Simulation summary

- elemental ruthenium in No. 225, Se_Ru at the (111) intrinsic stacking fault: r2SCAN (VASP) (remark: not checked against measurements; the reference site may not be converged) segregation energy (on the site nearest the fault plane, negative if bound) 0.675 eV, segregation energy (on the lowest site near the fault, negative if bound) -0.014 eV
- gallium mononitride in No. 186, nitrogen vacancy at the (0001) I1 stacking fault, q = +1: PBEsol on r2SCAN geometries (remark: not checked against measurements) segregation energy (on the site nearest the fault plane, negative if bound, from the side of the polar fault on which the guest's energy is lower) 0.038 eV, segregation energy (on the lowest site near the fault, negative if bound, from the side of the polar fault on which the guest's energy is lower) 0.001 eV
- O in place of one Si atom 0.6 Å below the Co/Si-terminated CoSi(100) surface, O relaxes off the site: BEEF-vdW on rescaled rev-vdW-DF2 geometries (remark: the same calculation in rev-vdW-DF2 missed its lab check on pure metals) segregation energy (from the like site 4.4 Å deep, negative if this site is favored) -2.31 eV
- C in place of one W atom 3.1 Å below the Si-terminated tetragonal WSi2(112) surface, C relaxes off the site: RPBE on rescaled rev-vdW-DF2 geometries (remark: the same calculation in rev-vdW-DF2 missed its lab check on pure metals; a host atom moved far off its site; metastable, as a structure with a displaced host atom lies lower; reference state: metastable, as a structure with a displaced host atom lies lower) segregation energy (from the like site 5.1 Å deep, negative if this site is favored) -0.90 eV